Simulation summary

With r2SCAN+rVV10, we obtain for CdGeSeBr2 in No. 36 a cell volume per atom of 27 A^3/atom.
Calculations on RbLiWO4 in No. 216 with r2SCANh yield a cell volume per atom of 21 A^3/atom.
With r2SCAN+U, we obtain for Y2CoTiO6 in No. 14 a cell volume per atom of 11 A^3/atom.
Calculations on Y2MnFe3S6 in C2/m with r²SCAN yield a cell volume per atom of 18 A^3/atom.
With r²SCAN, we obtain for Na2Pd3H9 in No. 164 a cell volume per atom of 9 A^3/atom.
With r2SCAN+rVV10, we obtain for monoclinic germanium arsenide a cell volume per atom of 24 A^3/atom.
Calculations on lanthanum oxyhydride in No. 62 with PBE yield a cell volume per atom of 15 A^3/atom.
With r²SCAN, we obtain for EuRu2Ge2 in I4/mmm a cell volume per atom of 19 A^3/atom.
Calculations on KNbWO6 in No. 143 with r²SCAN yield a cell volume per atom of 16 A^3/atom.
Calculations on ordered Mg0.5Hg0.5I in No. 164 with r2SCAN+rVV10 yield a cell volume per atom of 35 A^3/atom.
Calculations on silver hydrosulfide in No. 43 with r²SCAN yield a cell volume per atom of 19 A^3/atom.
With r2SCAN+rVV10, we obtain for NaLuHf2O6 in No. 146 a cell volume per atom of 13 A^3/atom.